Task: estimate the PBEsol ΔSCF on r²SCAN+rVV10 geometries result for a surface Cu atom (bonded to O, and to Cl of the adsorbate; 0.7 Å below the adsorbate-free surface's top heavy atom; Cu-O 1.88 Å, Cu-adsorbate Cl 2.23 Å) beside reacted Si(nPr)Cl3 (split into C3H7Cl2Si (on Cu and O) and Cl (on Cu)) on clean Cu2O(111) (adsorbate coverage of 0.81 per nm²) (remark: its lab check passed, but had no case like this; another termination may be more stable; the surface is metastable, as it has a lower form; includes a rearrangement of the slab; its calibration, in a metal, may not carry over; other products may be lower; less sure for a transition metal in a compound).
Answer: core-level Cu 2p3/2 binding energy (from the vacuum level of the adsorbate-free surface, calibrated to one measured line) 937.79 eV